[DFT (r2SCAN)] Ti3NbO8 (C2/m), -1.2% equibiaxial strain in (100): strain energy Es = 3.148 meV atom⁻¹, mean biaxial stress (tension positive) = -3.694 GPa
[PBE+D3(BJ)] ordered Ti0.5Zr0.5S2 (P-3m1), -2.4% equibiaxial strain in (0001): strain energy Es = 13.55 meV atom⁻¹, mean biaxial stress (tension positive) = -4.128 GPa